gaseous Fe(C2Me2)(CO)4⁻, doublet, in loosely held pieces, anion of: (2-butyne)tetracarbonyliron by ωB97X-D3(BJ) => Hirshfeld partial charge on iron -0.15 e, Fe Hirshfeld spin population 0.82